Computed values

compound	case	functional	remark	result
loss of Cl from Al(CH3CH(CH2)CH3)2Cl* to form Al(CH3CH(CH2)CH3)2* + Cl* on the IrAl(110) facet with a mixed aluminum–iridium top layer	-	harmonic transition-state theory on rev-vdW-DF2	this method missed its lab check on barriers; an adsorbate has partly split; the saddle has no imaginary mode on a rigid slab; the saddle is mainly another motion than the bond's breaking	lg(k_fwd/s⁻¹) at 200 °C 10.5; lg(k_fwd/s⁻¹) at 300 °C 10.8; lg(k_fwd/s⁻¹) at 400 °C 11.0
clean anatase TiO2(101) surface	ordered monolayer of the carboxylic acid C13H10O2 (R-COOH → RCOO* + H*, R = biphenyl-4-yl, H* on a surface anion), molecular coverage 5.17 nm⁻², 2 per periodic cell	BEEF-vdW on rev-vdW-DF2 geometries	not checked against measurements; protons moved, so the layer isn't quite the equation's product	reaction energy per molecule relative to the uncoated surface and gas-phase molecules (negative = favorable) -0.64 eV
(-201) slab in vacuum with 4 cation layers cleaved from bulk θ-Al2O3 (space group C2/m)	Miller indices referred to a 11.8 × 2.9 × 5.6 Å cell, clean surface	PBEsol on r2SCAN+rVV10 geometries	not checked against measurements; the film left that phase as it relaxed, and what it became depends on the search	surface excess energy per unit area relative to the parent crystal, averaged over both sides 1.331 J/m²; energy relative to the bulk α (corundum, R-3c) phase 521.5 meV per cation; absolute value of the vacuum-level discontinuity across the film 0.00 eV
CH2OH adsorbed on Si/Ti-terminated C54-TiSi2(131) (axes a < b < c)	-	r2SCAN+rVV10//rev-vdW-DF2	the same calculation in rev-vdW-DF2 missed its lab check	formation energy (gas-phase references: CH4, H2O, H2) 0.47 eV
gas-phase reaction Ru(tmm)(CO)2 + C6H5OH → RuH(OC6H5)(tmm)(CO)2	second reactant: a molecular model of a phenolic hydroxyl; surface modeled: an oxidised carbon mask, or a resist; tmm: trimethylenemethane	PW6B95-D3(BJ)//ωB97X-D3(BJ)	not checked against measurements	enthalpic barrier at 298 K from infinitely separated reactants along the triplet reaction path 235.6 kJ/mol
hydroxylated monoclinic ZrO2(-111), with 2.3 terminal OH, 2.3 bridging OH and 2.3 H2O per nm²	band of the Zr-O stretch of OH bonded to Zr (3 modes per cell), 1.3 nm² cell	rev-vdW-DF2	-	average length of the stretching bonds 2.124 Å
amorphous mixed oxide of indium, gallium and zinc in the atomic proportions 1:3:2	O atom (bonded to 1 In, 2 Ga and 1 Zn; 3.67 Å from the defect) at an O vacancy (charge +2; the missing O was bonded to 2 In, 1 Ga and 1 Zn; nearest metals In at 2.1 Å, Ga at 2.2 Å, Zn at 2.5 Å, Zn at 3.6 Å and In at 3.6 Å)	r²SCAN	not checked against measurements; a learned potential made the glass; without the cell's charged background, about 0.2 eV higher per unit of positive charge; with the core hole its sign may differ	initial-state ΔBE(O 1s) vs. the O mean in the defect-free film 0.16 eV; ΔEB(O 1s, initial state) with respect to the same site in the defect-free cell -0.05 eV
bare Ru(0001) slab	N atom (bonded to 2 C and Ta, and to Ru of the surface; one of 3 alike) of intact adsorbed Ta(NMe2)5, 0.99 nm⁻² coverage	RPBE ΔSCF on r2SCAN+rVV10 geometries	its lab check passed, but had no case like this; at best metastable, as a reacted form is lower	N 1s core-electron binding energy (CEBE) from EF on a scale anchored to one measured line 398.37 eV